{"compound": "LiCuSc2O2Se2", "space_group": "P-4m2", "system": "temperature: 600, bands: hse06, doping: 21", "method": "r2SCAN's bands fitted to HSE06's (without spin-orbit coupling)", "band gap of the bands used, in HSE06, negative for an overlap [eV]": 2.40}
{"compound": "TlCuHfSe₃", "space_group": "No. 63", "system": "temperature: 600, bands: hse06, doping: 19", "method": "r2SCAN's bands fitted to HSE06's (without spin-orbit coupling)", "band gap of the bands used, in HSE06, negative for an overlap [eV]": 1.25}
{"compound": "Bi₂Te₃", "space_group": "No. 70", "system": "temperature: 600, bands: hse06, doping: 19", "method": "r2SCAN's bands fitted to HSE06's (without spin-orbit coupling)", "band gap of the bands used, in HSE06, negative for an overlap [eV]": 0.59}